PBE0 run on Na2PdH4 [I4/mmm] finished: E_f = -0.34 eV/atom
r2SCAN+rVV10 run on CrSbTe [#29] finished: E_f = -0.27 eV/atom
r2SCAN run on Ta3C2 [R-3m] finished: E_f = -0.71 eV/atom
r2SCAN run on K2BaTl6 [#176] finished: E_f = -0.25 eV/atom
r2SCAN run on TiC [#194], spin polarization neglected finished: E_f = -0.83 eV/atom; vs observed: TiC (Fm-3m): formation enthalpy = -184.5 kJ/mol (298 K)
r2SCAN run on Pd2As [#225] finished: E_f = -0.32 eV/atom
HSE06 run on Rb2PdH4 [#136] finished: E_f = -0.35 eV/atom
r2SCAN run on NiCN2 [#194] finished: E_f = 0.04 eV/atom
r2SCAN+D4 run on AuTeBr [#14] finished: E_f = -0.25 eV/atom
r2SCAN run on Bi2ThO3Se2 [#129] finished: E_f = -2.00 eV/atom
r2SCAN+rVV10 run on BaTl2Pb [#123], spin polarization neglected finished: E_f = -0.38 eV/atom
r2SCAN run on AgNbO3 [#204] finished: E_f = -2.07 eV/atom